Compound & Case & Theory & Remark & Initial-state O 1s binding-energy shift (relative to its element's mean in the defect-free film) [eV] \\
\hline
low-density non-crystalline InGaZnO₄ (mass density 4.75 g/cm³) & O atom (neighbours Ga at 1.82 Å (which has 4 O), Zn at 1.95 Å (4 O), In at 2.08 Å (5 O)), defect-free, melt-quenched sample 4 & DFT-r2SCAN & not checked against measurements; a learned potential made the glass & 0.11 \\